Q: What does r²SCAN+U give for HgGa2CrCl8 (#2)?
A: The ΔE_f is -1.2 eV atom⁻¹.

Q: What does r²SCAN+rVV10 give for Cs2Be3TeS3 (#9)?
A: The ΔE_f is -1.2 eV atom⁻¹.

Q: What does r2SCAN meta-GGA give for Tl2CuF4 (#14)?
A: The ΔE_f is -1.9 eV atom⁻¹.

Q: What does r²SCAN+U give for MnV2O7 (C2)?
A: The ΔE_f is -2.1 eV atom⁻¹.